Simulation summary

Crystal & System & Theory & Remark & Result \\
\hline
Ga$_2$O$_3$ in the amorphous phase & O atom (bonded to 3 Ga; 3.91 Å from the defect) at interstitial H (charge -1; as a hydroxyl; nearest metals Ga at 2.5 Å, Ga at 2.5 Å, Ga at 2.8 Å, Ga at 2.9 Å and Ga at 3.1 Å) & HSE06 on r2SCAN geometries & such values missed their lab check; a learned potential made the glass; metals trap two of the electrons & ¹⁷O QCC (C_Q) 3.91 MHz \\
amorphous indium-gallium oxide (1:5 In:Ga) & O atom (bonded to 3 Ga at 1.86 to 2.08 Å), pristine, quenched model 5 & HSE06 on r2SCAN geometries & such values missed their lab check; a learned potential made the glass & ¹⁷O QCC (C_Q) 4.07 MHz \\
amorphous gallium-zinc oxide (1:1 Ga:Zn) & O atom (bonded to 2 Ga and 1 Zn; 2.87 Å from the defect) at an O vacancy (charge 0; the missing O was bonded to 2 Ga and 1 Zn; nearest metals Ga at 1.7 Å, Zn at 1.9 Å, Ga at 2.9 Å, Ga at 3.0 Å and Ga at 3.6 Å) & r2SCAN meta-GGA & such values missed their lab check; a learned potential made the glass; includes a lasting rearrangement of the glass; the sign means little, as η is near 1 & ¹⁷O QCC (C_Q) 3.88 MHz; η$_Q$ 0.97 \\
amorphous In-Zn oxide (In:Zn = 1:5) & O atom (bonded to 1 In and 3 Zn; 3.84 Å from the defect) at interstitial H (charge -1; as a hydroxyl; nearest metals Zn at 2.4 Å, Zn at 2.5 Å, Zn at 2.7 Å, Zn at 2.8 Å and Zn at 2.8 Å) & LAK on r2SCAN geometries & such values missed their lab check; a learned potential made the glass; it may ionize in a larger cell; metals trap two of the electrons, and in HSE06 such forms are almost never as stable as charge +1 & ¹⁷O QCC (C_Q) 2.98 MHz \\
a-In–Ga–Zn–O with cation ratio In:Ga:Zn = 2:1:2 & O atom (bonded to 1 In and 3 Zn; 2.31 Å from the defect) at an O vacancy (charge 0; the missing O was bonded to 1 Ga and 3 Zn; nearest metals Zn at 1.2 Å, Ga at 1.9 Å, Zn at 2.3 Å, Zn at 2.6 Å and Zn at 3.6 Å) & r2SCAN meta-GGA & such values missed their lab check; a learned potential made the glass & ¹⁷O QCC (C_Q) 2.33 MHz; η$_Q$ 0.73 \\
a-In–Ga–Zn–O with cation ratio In:Ga:Zn = 3:1:1 & O atom (bonded to 4 In at 2.10 to 2.19 Å), pristine, quenched model 5 & HSE06 on r2SCAN geometries & such values missed their lab check; a learned potential made the glass & ¹⁷O QCC (C_Q) -1.40 MHz \\
a-In–Ga–Zn–O with cation ratio In:Ga:Zn = 3:2:1 & O atom (bonded to 3 In; 3.84 Å from the defect) at interstitial H (charge -1; as a hydroxyl; nearest metals Ga at 2.3 Å, In at 2.3 Å, In at 2.6 Å, In at 2.9 Å and Ga at 2.9 Å) & HSE06 on r2SCAN geometries & such values missed their lab check; a learned potential made the glass; it may ionize in a larger cell; metals trap two of the electrons, and in HSE06 such forms are almost never as stable as charge +1 & ¹⁷O QCC (C_Q) 2.10 MHz \\
amorphous indium-gallium oxide (2:1 In:Ga) & O atom (bonded to 2 In and 1 Ga; to 3 In and 1 Ga without the defect; 2.90 Å from the defect) at an O vacancy (charge 0; the missing O was bonded to 2 In and 1 Ga; nearest metals In at 1.7 Å, In at 1.9 Å, Ga at 2.0 Å, In at 3.6 Å and In at 3.8 Å) & HSE06 on r2SCAN geometries & such values missed their lab check; a learned potential made the glass & ¹⁷O QCC (C_Q) 3.58 MHz \\